First-principles data

r2SCAN predicts that the (100) AuCu3-type Sn3Yb surface (top layer 2 Sn, then YbSn and, on the other side, top layer YbSn, then 2 Sn) has an average surface energy of the two slab faces of 0.65 J/m2 and a directionally averaged mean tensile surface stress f of 1.0 N/m.

r2SCAN gives the (11-20) langasite-type TaGa3Ca3Si2O14 surface (top layer 2 Ca, then 2 O and, on the other side, top layer Ga, then 2 O) an average surface energy of the two slab faces of 1.41 J/m2 and a directionally averaged mean tensile surface stress f of -0.4 N/m.

r2SCAN gives the (0001) surface of C14 YMg2 [P63/mmc] (ending in half a plane of Y over Mg and, on the other side, ending in half a plane of Y over 3 Mg) an average surface energy of the two slab faces of 1.09 J/m2 and a directionally averaged mean tensile surface stress f of 0.5 N/m.

r2SCAN gives the (100) Zn3CdO4 surface [Pmn2_1, orthorhombic] (top layer CdZnO2, then O and, on the other side, top layer O, then 2 Zn) an average surface energy of the two slab faces of 1.07 J/m2 and a directionally averaged mean tensile surface stress f of -0.5 N/m.

r2SCAN+U gives the (001) MoGdBa2O6 surface [C2/m, monoclinic] (top layer O, then GdMoO2 and, on the other side, top layer O, then 2 Ba) an average surface energy of the two slab faces of 0.95 J/m2 and a directionally averaged mean tensile surface stress f of 0.8 N/m.

r2SCAN gives the (001) IrMn5 surface [Cmmm, orthorhombic] (top layer 3 Mn, then Mn2Ir and, on the other side, top layer Mn2Ir, then 3 Mn) an average surface energy of the two slab faces of 2.06 J/m2 and a directionally averaged mean tensile surface stress f of 0.1 N/m.

r2SCAN predicts that the (110) surface of Ba8IrPt2Au [Cmmm] (ending in Ba over Ba and 2 Pt and, on the other side, ending in 2 Ba over IrAu) has an average surface energy of the two slab faces of 0.53 J/m2 and a directionally averaged mean tensile surface stress f of 0.3 N/m.

r2SCAN predicts that the (0001) surface of C14 NbCo2 [P63/mmc] (ending in 3 Co over Nb and, on the other side, ending in Nb over Co) has an average surface energy of the two slab faces of 2.75 J/m2 and a directionally averaged mean tensile surface stress f of 1.2 N/m.

r2SCAN predicts that the (10-10) CuNi3Ca2Si2 surface [P3m1, trigonal] (top layer half a plane of CaNiCu, then 2 Si and, on the other side, top layer half a plane of CaNiCu, then CaNi2) has an average surface energy of the two slab faces of 1.69 J/m2 and a directionally averaged mean tensile surface stress f of 0.9 N/m.

r2SCAN+rVV10 predicts that the (211) La4SiAs2 surface [I-42d, tetragonal] (top layer 2 La, then 2 La and SiAs and, on the other side, top layer 2 La, then 2 As) has an average surface energy of the two slab faces of 1.09 J/m2 and a directionally averaged mean tensile surface stress f of 0.7 N/m.

r2SCAN+rVV10 gives the (11-1) Sn2CuAs3 surface [Cc, monoclinic] (top layer half a plane of CuSn, then As and, on the other side, top layer half a plane of CuSn, then 2 As) an average surface energy of the two slab faces of 0.82 J/m2 and a directionally averaged mean tensile surface stress f of 1.8 N/m.

r2SCAN predicts that the (110) Al3Ni5 surface [Cmmm, orthorhombic] (top layer Ni, then Al and, on the other side, top layer NiAl, then Ni) has an average surface energy of the two slab faces of 2.31 J/m2 and a directionally averaged mean tensile surface stress f of 2.1 N/m.

r2SCAN gives the (10-11) GaLiGe surface [P6_3mc, hexagonal] (top layer Ga, then LiGe and, on the other side, top layer Li, then Ga) an average surface energy of the two slab faces of 0.89 J/m2 and a directionally averaged mean tensile surface stress f of 0.8 N/m.

r2SCAN predicts that the (011) surface of CuMn3(PO4)4 [Pm] (ending in O over O, P, 2 O and Cu and, on the other side, ending in O over O, P, 2 O and Mn) has an average surface energy of the two slab faces of 0.80 J/m2 and a directionally averaged mean tensile surface stress f of -1.8 N/m.

r2SCAN predicts that the (101) SnCd2SiP4 surface [I-4, tetragonal] (top layer half a plane of P, then Cd, P and Sn and, on the other side, top layer half a plane of P, then Cd) has an average surface energy of the two slab faces of 0.82 J/m2, a position of filled surface states above the valence band edge of 0.31 eV, an onset of empty surface states below the bulk CB edge of 0.70 eV and a directionally averaged mean tensile surface stress f of 1.3 N/m.

r2SCAN predicts that the (010) surface of In7Ga3 [P-1] (ending in Ga over In and, on the other side, ending in In over In and Ga) has an average surface energy of the two slab faces of 0.42 J/m2 and a directionally averaged mean tensile surface stress f of 1.2 N/m.

r2SCAN predicts that the (0001) surface of BaZn(CO3)F2 [P63/m] (ending in ZnCO3 over F and, on the other side, ending in F over Ba) has an average surface energy of the two slab faces of 0.51 J/m2, a position of filled surface states above the valence band edge of 0.17 eV and a directionally averaged mean tensile surface stress f of 1.1 N/m.

r2SCAN gives the (110) surface of Cr3B2 [P4/mbm] (ending in Cr over 2 Cr and, on the other side, ending in B over Cr2B2, pattern: 2 of 2 that end so) an average surface energy of the two slab faces of 3.31 J/m2 and a directionally averaged mean tensile surface stress f of 2.3 N/m.

r2SCAN gives the (11-20) FeSc6Te2 surface [P-62m, hexagonal] (top layer 2 Sc, then FeTe2 and, on the other side, top layer Sc, then 2 Sc) an average surface energy of the two slab faces of 0.95 J/m2 and a directionally averaged mean tensile surface stress f of 0.8 N/m.

r2SCAN predicts that the (10-11) surface of LaNi3 [R-3m] (ending in La over Ni and, on the other side, ending in Ni over La) has an average surface energy of the two slab faces of 1.45 J/m2 and a directionally averaged mean tensile surface stress f of 3.1 N/m.

r2SCAN+rVV10 gives the (110) In2Ag2SeS3 surface [C2, monoclinic] (top layer Ag, then S and Ag and, on the other side, top layer Se, then In) an average surface energy of the two slab faces of 0.52 J/m2 and a directionally averaged mean tensile surface stress f of 0.1 N/m.

r2SCAN gives the (100) surface of DyMn12 [I-4m2] (ending in Mn over Mn and 4 Mn and, on the other side, ending in DyMn4 over Mn) an average surface energy of the two slab faces of 1.72 J/m2 and a directionally averaged mean tensile surface stress f of 0.0 N/m.

r2SCAN gives the (103) Al2Pd5Y surface [I4/mmm, tetragonal] (top layer Pd, then Pd and Pd and, on the other side, top layer Al, then Pd) an average surface energy of the two slab faces of 1.79 J/m2 and a directionally averaged mean tensile surface stress f of 1.0 N/m.

r2SCAN gives the (0001) rhombohedral AlLiK2F6 surface (top layer half a plane of Li, then K and, on the other side, top layer half a plane of Li, then KF3) an average surface energy of the two slab faces of 0.58 J/m2, a position of filled surface states above the valence band edge of 0.48 eV and a directionally averaged mean tensile surface stress f of -0.3 N/m.